DFT results

RhLaMgSi₂ (I4̄m2) by PET-OMat-S (machine-learned potential) → ΔEf -0.74 eV atom⁻¹
AlGaMgSe₃Te (P1), neutral Ga(Te) center, 35-atom simulation cell, with respect to the elemental phases by r2SCAN → defect formation enthalpy ΔHf 2.65 eV
NiY₂Ge, (010) thin film, film thickness ~8 Å, plane indexed on the ordered lattice by r2SCAN → DOS within ~0.2 eV of EF 0.443 states/eV per atom
PtCo₂, (001) thin film, thickness ≈ 11 Å, Fe substituted for the outermost Co by mBEEF (remark: doubtful) → spin polarization near EF -66.80 %
chalcopyrite zinc tin nitride, (110) face, 6.7 Å thick by PBEsol → theoretical minimum direct energy gap 0.674 eV
Al₂GaInO₆ (R3̄), neutral Ga(Al) center, 40-atom supercell by PBEsol → theoretical max. energy gap near EF 3.012 eV, theoretical electronic gap between occupied and empty levels 3.012 eV
In₅ZnRh₂ (P4₂/m), (001) face, 7.1 Å thick by HSE03 → E_vac − EF 4.13 eV
CaScCuS2Te (Cmcm), neutral Ca vacancy, 36-atom cell by HSE06 → theoretical max. energy gap near EF 0.974 eV, theoretical electronic gap between occupied and empty levels 0.000 eV
GeAs₂ (germanium diarsenide), neutral V(As) center (site 4 of 4) in a sheet, 48-atom supercell by PBEsol (remark: doubtful) → theoretical max. energy gap near EF 0.333 eV
Ti₂Zr₃S₁₀ (P1̄), P(S) center (site 3 of 5), 1 in every 20 substituted by rVV10 → substitution energy E_sub 2.53 eV
Ti6Ir7Al16 (Fm-3m), Ta substituting for Ti, 1 in 6 by r²SCAN+SOC → DOS within ~0.4 eV of EF 0.428 states/eV per atom
Cu3SbS4 (Pmn21), Mg substituting for Cu (site 1 of 2), 1 in 12 by HSE06 → substitution energy E_sub -1.25 eV
ZnMg₃Ba₂ (R3̄m), In(Mg) center, 1 in every 12 substituted by MACE-MPA-0 (machine-learned potential) → substitution energy E_sub -0.82 eV
GeSi11 (P31m), neutral Si vacancy (site 4 of 5), 36-atom cell, Ge-rich by LDA (remark: doubtful: it includes the strain energy of another functional's geometry) → defect formation enthalpy ΔHf 3.51 eV
MoMg₃N₄ (C2/m), (110) face, 11.2 Å thick by LDA → electron affinity 3.03 eV
Al₂Sc₃YN₆ (C2/m), neutral Al(Sc) center (site 2 of 2), 36-atom supercell by r2SCAN → mean outward displacement of first-shell atoms from the defect site -0.110 Å, maximum host-atom displacement Δr_max 0.183 Å
Sn₃NiPd₂La₃ (P6̄2m) by r2SCAN → DOS within ~0.2 eV of EF 0.273 states/eV per atom
AlNi₃YB (P6/mmm), neutral V(Ni) center, 36-atom supercell by r2SCAN → maximum host-atom displacement Δr_max 0.179 Å
Al₂CoPt₅Pd (Fmm2) by SOGGA (remark: doubtful: it includes the strain energy of another functional's geometry) → ΔEf -0.53 eV atom⁻¹
Zr2SnPtSe8 (P3m1), neutral O interstitial, 36-atom cell by BEEF-vdW → theoretical electronic gap between occupied and empty levels 0.023 eV
V₂Ga₂O₇ (C2/m) by PBEsol+DMFT → largest lasting magnetic moment of any d shell in the paramagnetic regime 0.718 μB, instantaneous d-shell moment (maximum over sites) 1.601 μB, quasi-particle mass in units of the bare band mass 2.321
ZnO (zinc(II) oxide) (I4/m), (110) face, 17.4 Å thick by vdW-DF2 → electron affinity 5.02 eV; vs expt.: ZnO (P63mc): electron affinity = 4.2 eV (approximate)
La₈Sb₃As₂S₃ (C2/m) by HSE06 → theoretical band gap 0.00 eV
Ta₂TiB₄ (Immm), W(Ta) center, 1 in every 10 substituted by SOGGA (remark: doubtful: it includes the strain energy of another functional's geometry) → substitution energy E_sub 0.74 eV